Simulation summary

According to GGA-PBEsol, AgPd (Pmmn, #59) has a formation energy per atom of -0.03 eV/atom. At the GGA-PBEsol level, TaCu (P-6m2) shows a near-Fermi-level density of states (DOS, window half-width ≈ 0.2 eV) of 0.611 states/eV per atom, an avg. Fermi velocity v<sub>F</sub> of 4.835 10⁵ m/s, a polycrystalline shear modulus in the Voigt-Reuss-Hill approximation of 56.30 GPa, a Young's modulus (Voigt–Reuss–Hill average) of 152.7 GPa, an elastic tensor component C<sub>11</sub> of 262.3 GPa and an elastic tensor component C<sub>12</sub> of 187.6 GPa.